Task: estimate the LAK on r2SCAN geometries result for an H on metal at interstitial H (charge -1) in amorphous 1:2:1 indium-gallium-zinc oxide (remark: such values missed their lab check, which had only other elements; a learned potential made the glass; most sites include a lasting rearrangement of the glass; most sites probably have a lower form).
Answer: size of the quadrupole coupling C_Q of ²H, mean over the 3 sites where it's bonded to 1 In 0.060 MHz and ²H NQCC magnitude abs(C_Q), averaged over the 3 sites where it is bonded to 1 In and 1 Ga 0.081 MHz

Q: What does r2SCAN-D4/SMD//B3LYP-D4 give for HF-mediated Si–N bond cleavage in the SiF3-NHSiH3 cluster model of SiN_x in water (etchant 1 mol dm⁻³, 1 additional explicit solvent water, associative mechanism) (remark: this method missed its lab check)?
A: The ΔG(INT3, adduct) vs. separated reactants at 25 °C is -46.0 kJ/mol and the product-complex free energy at 25 °C, referenced to the free reactants is -68.1 kJ/mol.

Task: estimate the r2SCAN result for an added chlorine atom in amorphous TiN (mean across supercells) (remark: not checked against measurements; the glass itself settled at a site, which makes this unsure; a most stable site has a host atom moved to another place, and a lower one may have been missed; a site's energy may be too low, if the glass itself settled; a learned potential made the glass).
Answer: ZPE contribution to the solution energy at the most stable site, referenced to Cl2 molecules in the gas phase 0.03 eV

Task: estimate the r2SCAN result for a P-site vacancy with F added, near the interface of pseudomorphic In0.5Ga0.5As on InP(001) (in the InP, 2.3 Å away from interface 1) (remark: one site in one model; not checked against measurements).
Answer: binding energy (positive if bound) relative to interstitial F 6.4 Å into the InP (Fermi level at the VBM of In0.5Ga0.5As) 1.56 eV

Q: What does r2SCAN give for an In atom (bonded to 5 O; 3.18 Å from the defect) at interstitial H (charge -1; as H on metal; nearest metals In at 1.9 Å, In at 1.9 Å, In at 3.2 Å, In at 3.2 Å and In at 3.5 Å) in amorphous In-Zn oxide (In:Zn = 5:1) (remark: not checked against measurements; a learned potential made the glass; usually not the lowest form at this charge; includes a lasting rearrangement of the glass; without the cell's charged background, about 0.2 eV higher per unit of positive charge; with the core hole its sign may differ)?
A: The ΔEB(In 1s, initial state) with respect to the pristine-film In average is -0.19 eV and the defect-induced initial-state shift in the In 1s binding energy of the same atom is -0.01 eV.

Q: What does HSE06 on r2SCAN geometries give for a Ga atom (bonded to 4 O; 3.55 Å from the defect) at an O vacancy holding one H (charge -1; as H on metal; the missing O was bonded to 2 In, 1 Ga and 1 Zn; nearest metals Zn at 2.0 Å, In at 2.2 Å, In at 2.3 Å, Ga at 2.5 Å and Ga at 3.3 Å) in amorphous In-Ga-Zn oxide (In:Ga:Zn = 4:1:1) (remark: such values missed their lab check; a learned potential made the glass; it may ionize in a larger cell; metals trap two of the electrons, and in HSE06 such forms are almost never as stable as charge +1)?
A: The C_Q (e²qQ/h) of ⁷¹Ga is 12.0 MHz.

Q: What does HSE06 give for vanadium incorporated on the Si sublattice paired with a Si-on-C antisite defect in 4H-SiC (4H polytype, charge +2, spin 1/2, on the hexagonal site of C and the hexagonal site of Si, about Cs symmetry, nucleus: C with 4 Si at 1.89 to 1.95 Å and 1 V at 2.14 Å, 2.14 Å from the atom with the most spin, mean of 2 alike)?
A: The carbon-13 contact hyperfine coupling is -5.26 MHz, the b(¹³C) (where A∥ = a + 2b) is 2.96 MHz, the net unpaired spin inside the atomic Voronoi polyhedron is 0.032 electrons and the PAW-sphere p spin population of the atom is 0.011 electrons.

Task: estimate the r2SCAN+rVV10 result for a loss peak (mostly the O-H stretch of hydrogen-bonded OH bonded to Si) in the infrared difference spectrum (after less before, reacting groups only, field normal to the surface, 20 cm-1 line width) of the step O-MoCl4* + SiH4 → O-MoHCl3* + SiH3Cl (earlier: MoCl5 binds at O-H and loses Cl as HCl) on Q³ α-cristobalite SiO2(101) surface (4.9 SiOH nm⁻²) (computational cell 1.6 nm² in area) (remark: such values missed their lab check in r2SCAN+rVV10; noisy force constants; the product may have lower forms).
Answer: band position (harmonic approximation) 3635 cm⁻¹